First-principles data

monoclinic BiSb3SeTe5 in Cm, neutral tellurium vacancy (VTe) (site 4 of 5), 30-atom cell, from the pure elements; optB88-vdW (remark: doubtful: it includes the strain energy of another functional's geometry); E_form 1.55 eV
tetragonal Pb2TiNbO6 in P4/mmm, neutral interstitial hydrogen atom (H_{i}), 30-atom cell, from the pure elements; SevenNet-l3i5 (machine-learned potential); E_form 1.19 eV
tetragonal AlNbO4 in I-4m2, neutral oxygen self-interstitial (O_{i}), 30-atom cell, from the pure elements; MACE-MPA-0 (machine-learned potential); E_form 1.61 eV
cubic perovskite SrTiO3, neutral oxygen self-interstitial (O_{i}), 40-atom cell, from the pure elements; r²SCAN (remark: doubtful: it includes the strain energy of another functional's geometry); E_form 4.36 eV
nickeline (NiAs) in P63/mmc, neutral nickel-on-arsenic antisite defect (NiAs), 32-atom cell, As-rich; PW91 (remark: doubtful: it includes the strain energy of another functional's geometry); E_form 1.40 eV
TiGeO4 in P-421m, neutral Ge vacancy, 24-atom cell, from the pure elements; MACE-MPA-0 (machine-learned potential) (remark: doubtful); E_form 9.96 eV
monoclinic YSc2In2N5 in C2/m, neutral nitrogen vacancy (VN) (next to 3 In, 1 Sc and 2 Y), 30-atom cell, from the pure elements; PBE (remark: doubtful: it includes the strain energy of another functional's geometry); E_form 2.47 eV
cubic Ni2AuSn in Fm-3m, neutral nickel-on-tin antisite defect (NiSn), 32-atom cell, from the pure elements; PW91; E_form 1.24 eV
rhombohedral LiNO3 in R-3c, neutral nitrogen vacancy (VN), 40-atom cell, from the pure elements; PBEsol+D3 (remark: doubtful: it includes the strain energy of another functional's geometry); E_form 3.32 eV
Ti4Co7Ge6 in Im-3m, neutral Ge-on-Co antisite (6-fold site), 34-atom cell, from the pure elements; PBEsol (remark: doubtful); E_form 4.55 eV
hexagonal Be in P63/mmc, neutral single vacancy (VBe), 36-atom cell, from the pure elements; PET-MAD-S 1.6 (machine-learned potential); E_form 1.02 eV; vs observed: Be (hcp, P63/mmc): vacancy formation energy 0.86 eV
triclinic CaFeP2O7 in P-1, neutral calcium-on-iron antisite defect (CaFe), 44-atom cell, from the pure elements; PBEsol; E_form -5.10 eV
orthorhombic SnGeHf2O8 in Cmm2, neutral hafnium vacancy (VHf) (site 2 of 2), 24-atom cell, from the pure elements; PBE (remark: doubtful); E_form 16.03 eV
rutile GeO2, neutral oxygen vacancy (VO), 24-atom cell, O-rich; PBE; E_form 4.30 eV
orthorhombic P in Cmce, neutral phosphorus self-interstitial (P_{i}), 24-atom cell, from the pure elements; LDA (remark: doubtful: it includes the strain energy of another functional's geometry); E_form 2.10 eV
orthorhombic Ba2SnTiO6 in Amm2, neutral titanium-on-barium antisite defect (TiBa), 30-atom cell, from the pure elements; AM05 (remark: doubtful: it includes the strain energy of another functional's geometry); E_form 3.58 eV
orthorhombic GaAlNP in Pmm2, neutral phosphorus-on-nitrogen antisite defect (PN), 32-atom cell, from the pure elements; MACE-MPA-0 (machine-learned potential); E_form 0.49 eV
orthorhombic PbSnO2 in Pmm2, neutral oxygen vacancy (VO) (next to 1 Pb and 3 Sn), 24-atom cell, from the pure elements; SevenNet-l3i5 (machine-learned potential) (remark: doubtful: it includes the strain energy of another functional's geometry); E_form 3.53 eV
tetragonal Co3O4 in I41/amd, neutral cobalt vacancy (VCo) (4-fold site), 28-atom cell, Co-rich; PBE (remark: doubtful: the cells may be in different spin or electronic states, so their differences needn't come from the stated change); E_form -1.57 eV
trigonal Cd2HgSeTe2 in P3m1, neutral cadmium-on-mercury antisite defect (CdHg), 24-atom cell, from the pure elements; PBEsol; E_form -0.47 eV
trigonal TiSnS3Se in P3m1, neutral tin-on-titanium antisite defect (SnTi), 24-atom cell, from the pure elements; PBE+D3(BJ); E_form 2.87 eV
InGaPAs in P3m1, neutral Ga-on-In antisite, 36-atom cell, from the pure elements; PET-OMat-S (machine-learned potential); E_form -0.42 eV
Ag4In in P-6m2, neutral In vacancy, 40-atom cell, In-rich; PBEsol; E_form -0.07 eV
BiSbTe3, neutral tellurium-on-antimony antisite defect (TeSb) in a sheet, 20-atom cell, from the pure elements; PBE; E_form 0.93 eV